compound  symmetry  case  theory  remark  result
gas-phase insertion pathway from SnCl2 + GeH2 to Sn(GeH2Cl)Cl  -  -  CCSD(T)//ωB97X-D3(BJ)  the bond is only partly broken in the product  ΔH_rxn at 298 K -141.1 kJ mol⁻¹
SiMe2(NMe2)2 adsorbed on θ-TaN(0001), with a full layer of NH in the places of the next N  -  coverage 1.12 per nm², intact  r2SCAN+rVV10  an idealized termination  E_def(surface) 0.03 eV; adsorbate contribution to the deformation energy 0.07 eV; interaction energy between the distorted adsorbate and distorted surface -0.74 eV; nonlocal dispersion contribution to the adsorption energy -0.57 eV
interfacial N dangling bond backed by three Ga, with F added, in Si3N4 on the polar faces of Al0.25Ga0.75N  -  1.0 Å into the Al0.25Ga0.75N from interface 2, the N face, (000-1), of Al0.25Ga0.75N against Si3N4  r²SCAN  one site in one model; the site was built around H, so may be tight; a lower structure may be missing; the passivant doesn't stay bonded at the defect; the defect moves or rebonds away from this site; its depth differs with its charge; not checked against measurements  F binding energy, interstitial reference 6.0 Å into the Al0.25Ga0.75N (positive = bound), EF at the Al0.25Ga0.75N midgap 1.18 eV; energy gained by moving F from an interstitial site 6.0 Å into Al0.25Ga0.75N to the bound site, EF at the conduction-band edge of Al0.25Ga0.75N 1.05 eV
hexagonal Ru  P6_3/mmc  in shear on (11-22) along [-1-123], other stresses relaxed  r²SCAN  -  small-strain shear modulus 220 GPa
the reaction Si2H6* → SiH3SiH2* + H* on Co/Si-terminated CoSi(100) precovered with 0.6 iPr-dad per nm²  -  1.56 nm² cell, iPr-dad: 1,4-diisopropyl-1,4-diazabutadiene  optB88-vdW//rev-vdW-DF2  the same calculation in rev-vdW-DF2 missed its lab check on clean surfaces' barriers; the clean surface's value is doubtful; the clean surface's cell may differ in width  transition-state destabilization relative to the clean surface, both energies referenced to the gas (positive = less stable) -0.08 eV
cubic MgO  Fm-3m  Au substituting for Mg (AuMg), net spin 0 μB at charge +3 and 1 μB at charge +2  HISS + one-dimensional multiphonon theory with HSE06 coupling  other routes probably dominate; the repulsion is overstated; such values missed their lab check badly, and real capture can be far faster  direct nonradiative multiphonon hole capture cross section at room temperature, initial charge state +2 2.2e-24 cm²
wurtzite GaN  -  complex formed by Zn substituting for Ga and Al substituting for Ga (ZnGa–AlGa), net spin 1 μB at charge 0 and 0 μB at charge -1  DD-r2SCAN + one-dimensional multiphonon theory with HSE06 coupling  from an extrapolated curve; other routes probably dominate; such values missed their lab check badly, and real capture can be far faster  direct nonradiative multiphonon hole capture cross section at room temperature, initial charge state -1 7.2e-16 cm²
S-decorated O vacancy near the interface of amorphous La2O3 on amorphous SiO2  -  1.8 Å into the amorphous La2O3 from interface 1  TASK  one site in one model; a metastable level in HSE06; the defect moves or rebonds away from this site; includes a wider rearrangement of the stack; an unsure charge correction; its depth differs with its charge; the same calculation in HSE06 missed its lab check  +4/+3 trap level above the valence band edge of amorphous La2O3 2.68 eV; +2/+1 trap level above the valence band edge of amorphous La2O3 2.01 eV
adsorbate-free Pt(111) surface  -  ordered monolayer of the phosphonic acid C12H11O3P (R-PO(OH)2 → RPO3H* + ½ H2, R = biphenyl-4-yl), 5 molecules per nm², 2 per cell  rev-vdW-DF2  not checked against measurements; includes a rearrangement of the surface  grafting energy per molecule from the vapour onto the ungrafted surface (favourable when negative) -1.39 eV; areal reaction energy ΔE/A (uncoated surface and gas as reference, ΔE < 0 favorable) -7.0 eV/nm²
4H-SiC  -  complex formed by an interstitial F atom and Mg substituting for Si (F_i–Mg_Si), on the hexagonal site of Si, net spin 1 μB at charge -2 and 0 μB at charge -3  r²SCAN  one charge is never the lowest (negative U); the pair isn't bound at some charges; the carrier changes its orbital on the way; from an extrapolated curve; such barriers missed their lab check, and real ones can be far lower  height of the crossing point above the initial-state minimum in the configuration coordinate diagram, hole capture at q = -3 1.28 eV
amorphous HfO2 on amorphous Al2O3  -  O atom (bonded to 3 Al at 1.74 to 1.88 Å; 2.5 Å from the defect's centre; 2.0 Å into the amorphous Al2O3 from the interface) at an O vacancy (charge +2; 0.1 Å into the amorphous Al2O3 from the interface) in a stack  r2SCAN ΔSCF on HSE06 geometries  atoms' shifts narrowly missed their lab check; one small model of the interface; includes a wider rearrangement of the stack; atoms move off their sites; a lower structure may be missing  O 1s binding energy shift relative to the average inside the defect-free amorphous Al2O3 0.60 eV
IM2 (aqueous Si–O cleavage by HF2⁻, SiF3-OSi(OH)3 cluster model of SiO2)  -  1 further explicit water, etchant at 1 mol/L, associative path; at this point: adduct  B3LYP-D4/C-PCM  -  interatomic distance r(Si-O) for the bond to the departing group 1.753 Å
theta-Al2O3  C2/m  complex formed by N substituting for O and Mg substituting for Al (NO–MgAl), charge +1, spin 1/2, on the O site with 3 Al at a mean 1.83 Å and the Al site with 6 O at a mean 1.93 Å, about C1 symmetry, nucleus: Al with 3 O at 1.72 to 1.76 Å and 1 N at 1.91 Å, 1.91 Å from the atom with the most spin  r2SCAN on HSE06 geometries  -  ²⁷Al nuclear quadrupole coupling constant (NQCC) 8.58 MHz; Voronoi spin population of the atom 0.001 electrons
ferroelectric orthorhombic HfO2  -  complex formed by an O interstitial and an O interstitial (O_i–O_i), charge -1, spin 1/2, about C1 symmetry, nucleus: O with 3 Hf at 2.04 to 2.17 Å, 2.51 Å from the atom with the most spin  HSE  this charge is never the stable one; the electron may be partly the host's own  isotropic part of the ¹⁷O hyperfine tensor -6.78 MHz; uniaxial hyperfine constant b of the oxygen-17 nucleus (A∥ = a + 2b) -5.61 MHz; nuclear quadrupole coupling constant of ¹⁷O 1.89 MHz; η 0.58; Voronoi spin population of the atom 0.030 electrons; atomic s spin population ρs (PAW sphere) 0.001 electrons
α-cristobalite SiO2(101) with 4.9 single silanols per nm²  -  band of the O-H stretch of weakly hydrogen-bonded OH bonded to Si (the lower in wavenumber of 2 such; 2 modes per cell) at the reacting site before the step O-H* + SiPh(OMe)3 → O-SiPh(OMe)2* + MeOH, 1.6 nm² cell  r2SCAN+rVV10  such values missed their lab check in r2SCAN+rVV10  intensity-weighted centroid of the harmonic frequencies 3697 cm^-1; harmonic wavenumber after deuteration (H → D) 2693 cm^-1
amorphous InZnO_x (In/Zn = 1/3)  -  O atom (bonded to 4 Zn; 2.81 Å from the defect) at an O vacancy with one H 2.5 Å away (charge -1; as H on metal; the missing O was bonded to 1 In and 3 Zn; the metals nearest to the vacant site are Zn at 1.5 Å, Zn at 1.7 Å, In at 2.1 Å, Zn at 2.1 Å and Zn at 3.1 Å)  HSE06 on r2SCAN geometries  such values missed their lab check; a learned potential made the glass; it may ionize in a larger cell; metals trap two of the electrons, and in HSE06 such forms are almost never as stable as charge +1  NQCC C_Q for ¹⁷O 2.72 MHz
sandwich of non-crystalline SiO2 between TiN(001) slabs (oxygen content raised by 1.7 atoms per nm²)  -  O atom (bonded to 2 Si at 1.68 to 1.71 Å and 1 Ti at 2.54 Å; 2.3 Å from the defect's centre; 2.3 Å into the amorphous SiO2 from the electrode's outer plane) at an O vacancy (2.0 Å into the amorphous SiO2 from the electrode's outer plane) in a stack  PBEsol ΔSCF on r2SCAN geometries  atoms' shifts narrowly missed their lab check; one small model of the interface  O 1s chemical shift relative to the same atom in the absence of the defect -0.28 eV; O 1s ΔBE, initial-state part (with defect minus without, same atom) 0.01 eV; O 1s ΔBE, final-state part (with defect minus without, same atom) -0.29 eV
CH3CH* → CH3C* + H* on η2-CuAl(001) (Al/Cu-terminated, axis convention b < c < a)  -  -  rev-vdW-DF2  this method missed its lab check  forward activation barrier from the adsorbed reactant 1.66 eV
reaction Hf(CpH)Cl2* → HfCl2* + CpH* on Hf/N-terminated HfN(100)  -  -  rev-vdW-DF2  this method missed its lab check; only an estimate, as no saddle converged  forward activation barrier from the adsorbed reactant 1.02 eV
Ti-O bond breaking by aqueous HF/H3O⁺ etchant in the Ti(OSiH3)2(OH)-OSiH3 cluster model of Ti silicate  -  3 further explicit waters, etchant at 1 mol/L, its parts already together, a path on which the metal first binds the new group  ωB97M-V/SMD//B3LYP-D4  this method missed its lab check; the metal has fewer neighbors than in many solids, so may react far more easily than its film; the metal may hold too few waters; ωB97M-V's barriers on metals are below measured ones; forms with a further bridge, which can be much lower, were left out  Gibbs free energy barrier at 25 °C (largest rise from the reactants or any preceding minimum) 37.5 kJ mol⁻¹; log10 of the Eyring rate constant per bond (s⁻¹) at 25 °C and 1 M preassociated etchant 6.2
amorphous mixed oxide of indium, gallium and zinc in the atomic proportions 5:1:3  -  O atom (bonded to 2 In and 2 Zn; 2.53 Å from the defect) at interstitial H (charge -1; as H on metal; nearest metals Zn at 1.7 Å, In at 1.9 Å, Zn at 2.5 Å, Ga at 2.9 Å and In at 3.2 Å)  r²SCAN  such values missed their lab check; a learned potential made the glass; usually not the lowest form at this charge  NQCC C_Q for ¹⁷O 3.88 MHz; quadrupole asymmetry parameter η 0.55
gaseous TiCl3(Me-amd)  -  name: trichloro(N,N'-dimethylacetamidinato)titanium  G0W0@ωB97X-D3(BJ)//ωB97X-D3(BJ)  not checked against measurements  EB of occupied level 1 (numbered from the HOMO, degenerate levels grouped) 9.1 eV; EB of occupied level 2 (numbered from the HOMO, degenerate levels grouped) 10.6 eV; EB of occupied level 3 (numbered from the HOMO, degenerate levels grouped) 10.9 eV; EB of occupied level 4 (numbered from the HOMO, degenerate levels grouped) 11.2 eV; EB of occupied level 5 (numbered from the HOMO, degenerate levels grouped) 11.9 eV; EB of occupied level 6 (numbered from the HOMO, degenerate levels grouped) 12.1 eV
MeOH adsorbed on hydroxylated monoclinic ZrO2(-111), with 2.3 terminal OH, 2.3 bridging OH and 2.3 H2O per nm²  -  coverage 0.75 per nm², intact  RPBE-D3//r2SCAN+rVV10  not checked against measurements  electronic adsorption energy ΔE_ads, exothermic negative -0.90 eV
amorphous InGaZnO4 with 6.9 × 10¹⁴ OH groups/cm²  -  reaction O-H* + O-TiCl3* → (O)2TiCl2* + HCl (later ligand exchange; following O-H* + TiCl4 → O-TiCl3* + HCl; the grafted Ti is bonded to one O and one OH of the surface), 1.16 nm² cell  r2SCAN+rVV10  one patch of a glass that a learned potential made; so low a frequency is only rough  lower bound for the imaginary frequency ν‡ at the saddle point 67 cm^-1